First-principles data

compound	symmetry	system	theory	remark	result
silica	P3121	alpha-quartz, compressed in the [0001] direction with the remaining stresses relaxed to zero	RPBE	past the first instability in r2SCAN	compressive Cauchy stress at a compressive strain of 14% 11.8 GPa; compressive Cauchy stress at a compressive strain of 16% 12.9 GPa; compressive Cauchy stress at a compressive strain of 18% 13.8 GPa; compressive Cauchy stress at a compressive strain of 20% 14.3 GPa; compressive Cauchy stress at a compressive strain of 22% 14.6 GPa
Al(CH3)3 adsorbed on Ge(100)-(2×1) with each dimer atom bonded to a single Cl	-	coverage 0.78 per nm², reacted: split into AlC2H6Cl (with Cl from the surface, on Cl) and CH3 (on Ge), 1 Al-C bond opened	HSE06-D3//r2SCAN+rVV10	not checked against measurements; counts from the monomer, though the vapour can be largely dimers; other products may be lower	reactive adsorption energy relative to the gas-phase molecule (negative = exothermic) -1.84 eV
InGaZnO4 (amorphous, quench rate = 3 K/ps)	-	O atom (bonded to 1 In, 1 Ga and 1 Zn; 3.12 Å from the defect) at an O vacancy (charge 0; the missing O was bonded to 3 In; nearest metals In at 1.9 Å, In at 2.0 Å, In at 2.1 Å, Zn at 2.9 Å and Ga at 3.4 Å)	r2SCAN	such values missed their lab check; a learned potential made the glass	nuclear quadrupole coupling constant C_Q of ¹⁷O 4.66 MHz; asymmetry parameter η of the electric field gradient tensor 0.45
the gas-phase dissociation SnH2(C2H4)⁻ (in loosely held pieces) → SnH2⁻ + C2H4	-	-	ωB97M-V//ωB97X-D3(BJ)	not checked against measurements	dissociation energy D_0 0.13 eV
clean (0001) surface of ruthenium	-	C atom (bonded to H, 2 C and Hf, and to Ru of the surface; one of 5 alike) of intact adsorbed HfCp2Me2, coverage 0.99 × 10¹⁴ cm⁻²	r2SCAN ΔSCF on r2SCAN+rVV10 geometries	not checked against measurements; at best metastable, as a reacted form is lower	core-level C 1s binding-energy shift (relative to C bonded to H, 2 C and Hf in gaseous HfCp2Me2, after adding the adsorbate-free surface's work function) -0.28 eV; initial-state part of the C 1s shift (relative to C bonded to H, 2 C and Hf in gaseous HfCp2Me2, after adding the adsorbate-free surface's work function) 2.31 eV; final-state (screening) part of the C 1s shift (relative to C bonded to H, 2 C and Hf in gaseous HfCp2Me2, after adding the adsorbate-free surface's work function) -2.59 eV
A-lanthanum oxide	-	H_i–Va_O, charge -2, spin 3/2, on the O site with 4 La at a mean 2.39 Å, about C3v symmetry, nucleus: O with 4 La at 2.31 to 2.46 Å, 2.41 Å from the atom with the most spin, mean of 3 alike	r2SCAN on HSE06 geometries	the ground state is unsure; in a test radical the isotropic part was over 25% off the all-electron value	isotropic ¹⁷O hyperfine constant A_iso -2.41 MHz; anisotropic ¹⁷O hyperfine coupling constant b (A∥ = a + 2b) 1.25 MHz
reaction HCl* → Cl* + H* on Al/Sc-terminated Al3Sc(111) precovered with 8.6 Cl per nm²	-	1.16 nm² surface supercell	harmonic transition-state theory on RPBE//rev-vdW-DF2	-	log₁₀(k_−1/s⁻¹), reverse step, per site with θ = 1 for each reacting adsorbate, T = 300 °C 0.9; log10 of the reactive uptake coefficient at 300 °C, excluding site blocking by the layer -9.7
polar o-Hf0.5Zr0.5O2 with 6.25% of the cations replaced by Sc and 1.56% of the O sites left vacant as compensation	-	film orientation (111), 0% biaxial strain, single quasi-random Hf15Zr15Sc2O63 supercell, lowest unconstrained path located for switching 32 formula units	LDA	not checked against measurements; its saddle is one of uniform reversal	energy barrier for polarization reversal 38.7 meV per formula unit
reaction dmap* → CH3CHCH2N(CH3)CH3* + O* on Ni/Si-terminated NiSi(111)	-	dmap: 1-dimethylamino-2-propoxide	r2SCAN+rVV10//rev-vdW-DF2	the same calculation in rev-vdW-DF2 missed its lab check; further bonds break past the saddle	intrinsic activation energy of the surface step, from the adsorbed reactant 1.11 eV
gaseous SnH3Br	-	name: bromotrihydridotin	CCSD(T)//ωB97X-D3(BJ)	not checked against measurements	vertical IP 10.43 eV; adiabatic ionization energy (AIE) 10.06 eV; electron affinity E(optimized neutral) − E(optimized anion) 0.67 eV; anion vertical detachment energy 2.15 eV
amorphous TiO2 with 4.1 OH per nm²	-	reaction Ru(acac)3 → Ru(acac)2* + acac* (Ru(acac)3 = tris(acetylacetonato)ruthenium), 1.46 nm² cell	rev-vdW-DF2//r2SCAN+rVV10	not checked against measurements; one patch of a glass that a learned potential made	energy change of reaction from isolated reactants to adsorbed products -0.66 eV
isolated W atom on suspended defect-free single-layer 2H-MoS2, strained 6% biaxially in tension	-	-	rev-vdW-DF2 on r2SCAN+rVV10 geometries	the same calculation in r2SCAN+rVV10 missed its lab check	adsorption energy at the most stable site, relative to the isolated atom (positive = bound) 6.07 eV; ΔETS for atom permeation, referenced to the gas-phase atom -3.71 eV
beta-Si3N4	P63/m	Rh on Si's site, net spin 1 μB at charge -4 and 0 μB at charge -5	HISS	an unsure charge correction; such values missed their lab check	full width at half maximum of the emission band at 0 K for hole capture at charge -5 0.52 eV
AlHI2 adsorbed on θ-CuAl2(001) with Al termination	-	-	rev-vdW-DF2	this method missed its lab check on binding energies	harmonic Gibbs free energy of adsorption at 10 Pa and 200 °C -0.66 eV; harmonic Gibbs free energy of adsorption at 10 Pa and 300 °C -0.39 eV; harmonic Gibbs free energy of adsorption at 10 Pa and 400 °C -0.13 eV
aqueous cleavage of the Si-O bond of Si(CH=CH2)(OH)2-OSiH3 (a cluster model of a low-k film or a silane's monolayer) by F⁻	-	1 M etchant, 3 more waters treated explicitly, associative channel	PBE0-D3(BJ)/SMD//B3LYP-D4	this method missed its lab check	ΔG of the reactant complex vs. separated reactants (25 °C) 11.2 kJ mol⁻¹; ΔG‡(TS1) vs. separated reactants (Si–F formation, 25 °C) 47.0 kJ mol⁻¹; ΔG(separated reactants → intermediate adduct) at 25 °C 39.7 kJ mol⁻¹; relative free energy of TS2 at 25 °C (Si-O cleavage, separated reactants taken as zero) 61.3 kJ mol⁻¹; relative Gibbs energy of the post-reaction complex (25 °C, separated reactants as zero) 23.1 kJ mol⁻¹
Al_Si defect 3.0 Å beneath the Co/Si-terminated (100) surface of CoSi	-	-	r2SCAN+rVV10 on rescaled rev-vdW-DF2 geometries	the same calculation in rev-vdW-DF2 missed its lab check on pure metals; the slab may have a lower magnetic state	energy of the impurity at this site relative to the same kind of site 4.4 Å deep (negative means more stable here) 0.02 eV
polar dissociation of an isolated Zr(NH2)4 molecule to Zr(NH2)3⁺ and NH2⁻ by electron impact	-	-	r2SCAN-D4//ωB97X-D3(BJ)	not checked against measurements	0 K thermochemical limit for the reaction 9.23 eV
t-BaTiO3(001) (space group P4mm) between Ru-terminated RuAl(001) electrodes in short circuit	-	ferroelectric thickness 17 cation layers, BaO terminal planes, CsCl-structure RuAl contacts strained to match the film, ideally abrupt interfaces, one domain	r2SCAN+rVV10	not checked against measurements	minimum in-plane principal strain applied to the electrode to match the film (positive for tension) -5.9 %; higher principal misfit strain in the electrode fitted to the film (+ tensile, − compressive) -5.9 %
gas-phase reaction [CdH2]2 → 2 CdH2	-	-	r2SCAN-D4//PBE0-D3(BJ)	not checked against measurements; the dimer is a loose pair	ΔH_298K of dissociation 30.2 kJ mol⁻¹
silicon	-	N_Si–B_Si, charge -1, spin 1/2, about C3v symmetry, nucleus: Si with 4 Si at 2.36 Å, 5.59 Å from the atom with the most spin, mean of 3 alike	DD-PBE0 on HSE06 geometries	sensitive to the k-mesh	N↑ − N↓ in the atom's Voronoi cell 0.016 electrons
dimerized (100) face of Si0.5Ge0.5 (2×1 reconstruction, every dimer atom singly H-terminated)	-	reaction Ge-H* + Ru(tmm)(CO)3 → Ge-Ru(CO)3(tmm·H)* (Ru(tmm)(CO)3 = tricarbonyl(trimethylenemethane)ruthenium), 1.22 nm² surface unit cell	ωB97M-V//r2SCAN+rVV10	not checked against measurements; one random arrangement of the alloy	energy change of reaction from isolated reactants to adsorbed products -1.23 eV
layered hexagonal AlN, held flat, with Ge substituted on 6.25% of cation sites and 2.08% of cation sites left vacant for charge compensation	-	cell and ions relaxed to zero stress, single Al44Ge3N48 SQS cell	HSE06 on r2SCAN+rVV10 geometries	not checked against measurements	energy referenced to the wurtzite polymorph 222.0 meV per formula unit
bare monoclinic WO3(001)	-	ordered monolayer of the phosphonic acid C8H19O3P (R-PO(OH)2 → RPO3H* + H*, R = octyl, H* on a surface anion), 3.69 molecules per nm², 2 per cell	rev-vdW-DF2	not checked against measurements; protons moved, so the layer isn't quite the equation's product	reaction energy per molecule relative to the uncoated surface and gas-phase molecules (negative = favorable) -2.48 eV; reaction energy per unit area relative to the uncoated surface and gas-phase molecules (negative = favorable) -9.2 eV/nm²
OH/β-Mo2N(001) adsorption system, bare surface	-	0.69 intact molecules per nm²	rev-vdW-DF2	the same calculation in r2SCAN+rVV10 missed its lab check; the surface is metastable, as it has a lower form	ΔE_ads (negative means binding) -4.01 eV
the W-terminated WC-type WC(0001) / bcc W(110) junction	-	listed from the bottom up, matched at 14:15 surface cells, strained by up to 1.4%, close-packed rows parallel	r2SCAN	an idealized interface	sum of net atomic Bader charges in the bottom WC per unit area 0.5 e/nm²; Bader charge per area on the upper W (positive = electron loss) -0.5 e/nm²
Cu	Fm-3m	Mo migration by the vacancy mechanism, path: the lowest for long-range travel, on Cu's site, paired with a vacancy of Cu	RPBE	a rival form or path lies close; the same calculation in PBEsol missed its lab check	migration volume (positive if pressure raises the barrier) 0.0 Å³; dE_m/dε for in-plane biaxial strain, (111) plane (ε > 0 in tension, min. over orientations) -32 meV/%; dE_m/dε for in-plane biaxial strain, (111) plane (ε > 0 in tension, max. over orientations) 32 meV/%; lower limit over orientations of the slope of hopping barrier versus tensile strain, uniaxial loading along [100] -64 meV/%; maximum strain derivative of the migration barrier over orientations, uniaxial stress along [100] (tensile strain positive) 32 meV/%
the aqueous cleavage of the Si-Si bond of SiH2(SiH3)-SiH3 (a cluster model of silicon) by F⁻ with NH4⁺	-	3 further explicit waters, etchant at 1 mol/L, its parts already together, associative path	LC-ωPBE-D3(BJ)/SMD//B3LYP-D4	this method missed its lab check	ΔG of the reactant complex vs. separated reactants (25 °C) 28.8 kJ mol⁻¹; ΔG‡(TS1) vs. separated reactants (Si–F formation, 25 °C) 67.6 kJ mol⁻¹; Gibbs free energy at 25 °C of adduct intermediate Int1 referenced to the infinitely separated reactants 64.7 kJ mol⁻¹; Gibbs free energy of the second intermediate (bond cleaved, new group on the central atom) relative to the separated reactants at 25 °C 119.9 kJ mol⁻¹; free energy of TS3 with respect to the isolated reactants at 25 °C for Si–O bond formation with 2 hydrogen transfers 125.2 kJ mol⁻¹; relative Gibbs energy of the post-reaction complex (25 °C, separated reactants as zero) -11.4 kJ mol⁻¹
gaseous CHCl	-	name: chloromethylene	binary-encounter-Bethe (BEB) theory on Hartree-Fock orbitals with an ωB97M-V threshold	not checked against measurements; a ground state's spin is unsure	total electron impact ionisation cross-section at 10 eV 0.0293 Å²; total electron impact ionisation cross-section at 12 eV 0.311 Å²; total electron impact ionisation cross-section at 15 eV 0.815 Å²; total electron impact ionisation cross-section at 20 eV 2.05 Å²; total electron impact ionisation cross-section at 30 eV 3.80 Å²; total electron impact ionisation cross-section at 50 eV 5.21 Å²
aqueous cleavage of the Si-O bond of SiF3-OB(OH)3⁻ (a cluster model of borosilicate glass) by acid hydrolysis with H3O⁺	-	1 M etchant, 3 more waters treated explicitly, associative channel	ωB97M-V/SMD//B3LYP-D4	this method missed its lab check	ΔG(separated reactants → adduct IM3) at 25 °C 0.1 kJ mol⁻¹; TS4 Gibbs energy ΔG referenced to the separate reactants at 25 °C (Si–O bond rupture) 12.4 kJ mol⁻¹; relative Gibbs energy of the post-reaction complex (25 °C, separated reactants as zero) 0.6 kJ mol⁻¹
isolated system of one neutral mercury atom and one neutral bismuth atom	-	Bi → Hg (at rest), vs. E_lab, classical scattering on the repulsive part of V(r), lowest state found	scalar-relativistic r2SCAN	not checked against measurements	nuclear stopping cross-section εn at an incident energy of 204 eV 646 eV Å²; nuclear stopping cross-section εn at an incident energy of 613 eV 1300 eV Å²; nuclear stopping cross-section εn at an incident energy of 2042 eV 2570 eV Å²; nuclear stopping cross-section εn at an incident energy of 6125 eV 4420 eV Å²
dissociation of aqueous [Sc(HO2)(H2O)5]²⁺ into [Sc(HO2)(OH)(H2O)4]⁺ and H⁺	-	ligand, in any protonation state: peroxide	DLPNO-CCSD(T)/CBS//B3LYP-D4 plus ωB97M-V/SMD solvation with no outer waters and a literature proton hydration energy	the same calculation in ωB97M-V/SMD missed its lab check; the method's mean absolute error on like measurements is 4.4 log units	dissociation constant (pKa, 25 °C) 5.4
the reaction CH3OH* + I* → CH3O* + HI* on Mo(110)	-	-	r2SCAN+rVV10//rev-vdW-DF2	the same calculation in rev-vdW-DF2 missed its lab check	reaction barrier referenced to the separately adsorbed reactants 1.37 eV